Simulation summary

CuInSiS4 in No. 82
functional: Boltzmann equation in r2SCAN+rVV10
ratio of largest to smallest principal lattice thermal conductivity at room temperature from the phonon Boltzmann equation at the r²SCAN level: 1.42
minimum principal component of κ_ph(300 K) from the BTE at the r²SCAN level: 6.89 W/(m K)
r2SCAN+vdW average phonon linewidth-to-frequency ratio at room temperature: 2.6 %
lattice thermal conductivity (κ_xx + κ_yy + κ_zz)/3 at room temperature (r2SCAN, BTE): 7.85 W/(m K)

KNbCl6 in C2/c
functional: HSE06, with r2SCAN's spin-orbit correction
calculated absorber energy bandgap (E_g) in the photodiode: 3.22 eV

Cu2CdSnSeS3 in No. 8
functional: DFT (r2SCAN)
mass density: 5.04 g/cc
energy relative to competing phases: 17 meV per atom
atomization energy per atom: 3.44 eV per atom

half-Heusler NiZnSb (110) surface, spin-unpolarized
functional: DFT (PBEsol)
specific surface energy: 1.1 J/m²

Ge-III
functional: DFT (r2SCAN)
mass density: 5.77 g/cc
energy relative to competing phases: 177 meV per atom
atomization energy per atom: 3.70 eV per atom
experiment: density = 5880 kg/m³, or 5.88 g/cm³ (γ, tP12, metastable, decompressed from high pressure); Ge (Fd-3m): cohesive energy = 376.6 kJ/mol (atomisation enthalpy)

SmCuIn2 in No. 63
functional: DFT (r2SCAN)
proportion of the positive part of the thermal expansion coefficient α at room temperature cancelled by phonons with Grüneisen parameter γ < 0, from the r2SCAN functional: 0.00 %
mean linear thermal expansion coefficient at room temperature within the full quasi-harmonic approximation (r2SCAN): 18.3 10⁻⁶/K

Mn4Co5Ga in No. 123
functional: Meep, on r2SCAN
wire-grid extinction ratio (ER) at λ = 248 nm: 23.6 dB
transmission of the wire grid at 248 nm: 49 %

Sc3Fe in No. 63
functional: r2SCAN, for the best-conducting or the mean polarisation
remark: above a zero of ε1 at 0.17 eV that is too damped to count
lowest plasmon energy ħω_p (highest-conductivity or averaged polarization): 13.31 eV